1. MoSiC2 [#186]: revPBE density of states within about 0.2 eV of the Fermi level 0.432 states/eV per atom
2. TiS [#194]: DFT (LDA) density of states within about 0.2 eV of the Fermi level 0.574 states/eV per atom, mean Fermi velocity 2.858 10⁵ m/s
3. YTi2S4I [#123]: DFT (PBE) density of states within about 0.2 eV of the Fermi level 0.550 states/eV per atom
4. WTiO4 [#65], [010] axis strained uniaxially by +1%: DFT (r2SCAN) density of states within about 0.2 eV of the Fermi level 0.574 states/eV per atom
5. YNi2B2C [I4/mmm]: DFT (PBE) density of states within about 0.2 eV of the Fermi level 0.494 states/eV per atom
6. SiPb [#119]: DFT (PBE) density of states within about 0.2 eV of the Fermi level 0.463 states/eV per atom, mean Fermi velocity 12.12 10⁵ m/s
7. Ge [#221], pressurized to 10 GPa: DFT (PBE) density of states within about 0.2 eV of the Fermi level 0.430 states/eV per atom, mean Fermi velocity 14.78 10⁵ m/s, shear modulus (Hill average) 29.23 GPa, Young's modulus (Hill average) 80.86 GPa, elastic constant C11 246.1 GPa, elastic constant C12 50.35 GPa; vs experiment: Ge (Fd-3m) at ambient pressure: shear modulus = 53 GPa; Ge (diamond, Fd-3m) at ambient pressure: Young's modulus = 137.1 GPa (single crystal, in the (111) plane)
8. Ga3AlN3Sb [#156], (0001)-plane biaxial strain: +1%: rev-vdW-DF2 (remark: doubtful) density of states within about 0.2 eV of the Fermi level 0.123 states/eV per atom
9. B2 CuZr, [110] axis strained uniaxially by -1.6%: DFT (PBEsol) density of states within about 0.2 eV of the Fermi level 1.339 states/eV per atom, mean Fermi velocity 3.072 10⁵ m/s, energy relative to the unstrained cell 0.923 meV/atom
10. CaScFe4 [#216]: DFT (PBEsol) density of states within about 0.2 eV of the Fermi level 0.858 states/eV per atom, spin polarisation near the Fermi level -20.70 %, largest spin moment on one atom 1.593 μB
11. Mn [#225]: DFT (PBEsol) density of states within about 0.2 eV of the Fermi level 1.436 states/eV per atom, mean Fermi velocity 4.150 10⁵ m/s, shear modulus (Hill average) 145.8 GPa, Young's modulus (Hill average) 378.4 GPa, elastic constant C11 437.1 GPa, elastic constant C12 249.4 GPa; vs experiment: Mn (I-43m): Young's modulus = 201.6 GPa (298 K); Mn (α, complex cubic, I-43m): shear modulus = 77.6 GPa
12. Pb2SbVO6 [#38], [010] axis strained uniaxially by +1%: LAK density of states within about 0.2 eV of the Fermi level 0.268 states/eV per atom, spin polarisation near the Fermi level 84.74 %, largest spin moment on one atom 1.585 μB
13. V3Sb2 [#166], +2% (0001) biaxial strain, out-of-plane dimension fixed: DFT (PBE) density of states within about 0.2 eV of the Fermi level 0.893 states/eV per atom, energy relative to the unstrained cell 11.44 meV/atom, mean in-plane stress, positive in tension 4.996 GPa
14. ReO3 [#182], (0001)-plane biaxial strain: +3%: RPBE density of states within about 0.2 eV of the Fermi level 0.242 states/eV per atom, energy relative to the unstrained cell 18.36 meV/atom, mean in-plane stress, positive in tension 8.418 GPa
15. TaWSe2Te2 [#187]: PBE+D3(BJ) density of states within about 0.2 eV of the Fermi level 0.832 states/eV per atom
16. Li2CdPb [#225], at the lattice parameters of Li2MgPb: DFT (PBEsol) density of states within about 0.2 eV of the Fermi level 0.324 states/eV per atom, mean Fermi velocity 10.54 10⁵ m/s